Simulation summary

## SrCuO2 in Cmmm
TM results
density of states within about 0.4 eV of the Fermi energy: 0.191 states/eV per atom

## Cd2Zn5STe6 in No. 160
GGA-PBEsol results
shear modulus (VRH average): 19.78 GPa
polycrystalline Young's modulus (Hill): 52.25 GPa
C11: 76.70 GPa
C12: 34.05 GPa
C13: 31.01 GPa